r2SCAN run on melt-quenched amorphous InGaZnO4 (quench rate 270 K/ps), O atom (bonded to 1 Ga and 2 Zn; to 1 Ga and 3 Zn without the defect; 2.72 Å from the defect) at an O vacancy holding one H (charge -1; as H on metal; the missing O was bonded to 2 In and 1 Ga; nearest metals Zn at 1.5 Å, In at 1.9 Å, Zn at 2.1 Å, Zn at 2.6 Å and Ga at 3.0 Å) (remark: not checked against measurements; a learned potential made the glass; metals trap two of the electrons, and in HSE06 such forms are almost never as stable as charge +1; includes a lasting rearrangement of the glass; without the cell's charged background, about 0.2 eV higher per unit of positive charge; with the core hole its sign may differ) finished: initial-state O 1s core-level binding energy shift relative to the O average in the defect-free film = -0.47 eV, initial-state ΔBE(O 1s) vs. the same atom without the defect = 0.22 eV